formula	space group	functional	field gradient Vzz (H) [×10²¹ V/m²]	field gradient's asymmetry (H)	quadrupole coupling size (H) [MHz]	highest NQR line (H) [MHz]
Ca6 Cr2 H1 N6	R-3, no. 148	r²SCAN	-0.033	0.38	0.0023	0.002